DFT results

[PBE0-D3(BJ) on r2SCAN+rVV10 geometries] organosilicate glass (SiCOH) with one methyl group to three Si (modelled as Si30C10O55H30), reaction Si-CH3 + HF → Si-F + CH4 of one molecule with one Si-CH3 bond, at one 1.84 Å bond picked for a low transition state, with the attacked Si bonded to 3 O and 1 C, and the leaving C to 3 H and 1 Si at angles of 110°, 111° and 112° to the bond (remark: the glass is a bond-switching model): computed gap of the cell at Γ (before the molecule comes) = 8.00 eV, computed gap of the cell at Γ (with the molecule beside it, before it reacts) = 8.05 eV, computed gap of the cell at Γ (at the transition state) = 8.02 eV, computed gap of the cell at Γ (in the product) = 8.01 eV
[ωB97M-V/SMD//B3LYP-D4 with no outer waters] [Ag(C2H3O2)(H2O)2](aq), distorted T-shaped, singlet, ligand bound by 1 carboxyl O; ligand, in any protonation state: acetate: intrinsic atomic orbital charge on Ag = 0.72 e, intrinsic atomic orbital charge on the acetate ligand = -0.84 e, mean intrinsic atomic orbital charge per water ligand = 0.06 e, intrinsic atomic orbital charge on the most positive H = 0.433 e
[r2SCAN+rVV10] Y-Ta co-doped m-HfO2 (P21/c), 6.25 cat% Y and 6.25 cat% Ta, film constrained in plane to the (001) net of the polar phase, biaxially strained by 0%, own lowest-energy orientation, alloy modeled by one Hf28Y2Ta2O64 SQS: density = 9.959 g/cm³, effective polar phonon frequency = 342 cm-1
[optB88-vdW//rev-vdW-DF2] dissociation of adsorbed AlH2Cl into adsorbed AlH2 and Cl on the Al/Ir-terminated IrAl(110) surface (remark: the same calculation in rev-vdW-DF2 missed its lab check; the top lies below the separated reactants or products): energy of the transition state relative to the gas-phase reactant = -2.62 eV
[r2SCAN meta-GGA] undercoordinated Si atom with three Si neighbours near the interface of a HfO2/SiO2 stack on Si(001), 0.6 Å into the Si from interface 4, the lower (001) face of Si against SiO2, total charge 0, reaction: Si• + NH3 → Si-NH2 + H (remark: one path at one site in one model; the released atom ends up bonded, not free; the bonds that change differ from those named; not checked against measurements): forward barrier = 1.34 eV
[RPBE ΔSCF on r2SCAN+rVV10 geometries] clean Ru(0001), F atom (bonded to C, and to Ru of the surface; F-C 1.41 Å, F-surface Ru 2.41 Å) of intact adsorbed hexafluorobutadiene, at a coverage of 0.99/nm² (remark: not checked against measurements): core-level F 1s binding-energy shift (relative to F bonded to C in gaseous C4F6, 1.35 Å from its heavy neighbour, after adding the adsorbate-free surface's work function) = -2.95 eV
[r2SCAN on r2SCAN+rVV10 geometries] hydroxylated α-Al2O3(0001), with 15.3 bridging OH per nm², N atom (bonded to 2 C and Zr; accepting an H bond from O; one of 4 alike) of intact adsorbed Zr(NEtMe)4, coverage 0.73 per nm²: Bader charge of N (ground state) = -1.27 e, Bader charge of N (with the core hole, counting its charge) = -1.21 e, adsorbate's gain of Bader electrons with the core hole (which overstates the charge transfer) = 0.11, range of the initial-state N 1s shifts over the like atoms (highest less lowest) = 0.53 eV
[r2SCAN+rVV10 with HSE06 band edges] wurtzite CdSe (P63mc), Ru on Cd's site: zero phonon line (electron capture at charge +2) = 1.04 eV, relaxation energy (electron capture at charge +2) = 0.32 eV, mean phonon energy (electron capture at charge +2) = 20 meV, lower bound on the Huang Rhys factor (electron capture at charge +2) = 16.2, classical barrier to nonradiative capture (electron capture at charge +2) = 0.40 eV, emission width at 300 K (electron capture at charge +2) = 0.31 eV
[LAK on r2SCAN geometries] amorphous InGaZnO4 (cooled at 270 K/ps), In atom (bonded to 5 O at 2.10 to 2.20 Å), defect-free, quenched sample 1 (remark: such values missed their lab check, which had only other elements; a learned potential made the glass): quadrupole coupling C_Q of ¹¹⁵In = 231 MHz
[r2SCAN+rVV10//rev-vdW-DF2] the reaction HF* → F* + H* on Al-terminated θ-CuAl2(001) precovered with 10.9 F per nm², 1.46 nm² cell (remark: the same calculation in rev-vdW-DF2 missed its lab check on clean surfaces' barriers; the surface itself rearranges; the layer has a lower arrangement that the search missed; the barrier may be too high, as the path starts above the reactants' lowest state; counts from the reactant's rearranged layer; the top may be too high, as its layer is in a higher form than the reactant's; the search may have missed a lower arrangement of the layer; may include a further rebuilding of the surface; the saddle is mainly another motion than the bond's breaking): reverse activation barrier from the separately adsorbed products = 3.96 eV
[HSE06 hybrid DFT] quartz (silica) (P3_221, #154), Cr_Si, spin magnetic moments of 3 and 4 μB in charge states -1 and -2, respectively, metastable in charge state -2 (remark: such values missed their lab check): emission width at 0 K (hole capture at charge -2) = 0.65 eV
[ωB97M-V/SMD//B3LYP-D4 with no outer waters] [Ga(SO3)(H2O)5]⁺ cation in water, octahedral, singlet, ligand bound by 1 O; ligand, in any protonation state: sulfite: Wiberg bond order from Ga to the ligand's O = 0.57, lowest Wiberg bond order from Ga to water = 0.37, highest Wiberg bond order from Ga to water = 0.40
[r2SCAN meta-GGA] zinc blende Ga0.75Sc0.25N with compensating vacancies on 4.17% of the cation sites and compensating vacancies on 4.17% of the N sites, stress-free, one quasi-random Ga34Sc12N46 cell: lattice constant a = 4.608 Å
[r2SCAN+rVV10//rev-vdW-DF2] reaction CCHCHC* + O* → CCHCC* + OH* on the Co(0001) surface (remark: not checked against measurements; its magnetic state may differ from rev-vdW-DF2's): reaction energy (each species adsorbed separately) = 0.12 eV
[PBE0-D3(BJ)//ωB97X-D3(BJ)] the gas-phase ion-pair formation e⁻ + ZrCpMe → ZrCp⁺ + CH3⁻ + e⁻ (remark: not checked against measurements): thermochemical threshold energy at 0 K = 8.47 eV
[LDA on r2SCAN+rVV10 geometries] short-circuited SrRuO3/BaTiO3/SrRuO3 (001) capacitor with a tetragonal P4mm film and RuO2-terminated electrodes, abrupt interfaces, cubic-phase perovskite SrRuO3 strained to match a single-domain, BaO-terminated film of 21 cation planes (remark: not checked against measurements; sensitive to spin; a band edge is near the Fermi level in r2SCAN+rVV10, so carriers may spill into the film): out-of-plane electric field in the film (negative if it opposes the polarization) = -1.9 MV/cm